{"compound": "Sn4GePb3", "space_group": "Pmm2", "method": "HSE03", "calculated band gap [eV]": 0.00}
{"compound": "LuSi (lutetium silicide)", "space_group": "Cmcm", "system": "at the lattice parameters of HfSi", "method": "LAK", "calculated band gap [eV]": 0.00, "experiment": "unstrained LuSi (Cmcm): band gap 0 eV (metallic, no gap)"}
{"compound": "YAlAs2", "space_group": "P3m1", "method": "GW (G₀W₀@PBE)", "calculated band gap [eV]": 1.55}
{"compound": "MgS (magnesium sulfide)", "space_group": "P4_2/mnm", "system": "+2% (110) biaxial strain, out-of-plane dimension fixed", "method": "HLE16", "calculated band gap [eV]": 4.80}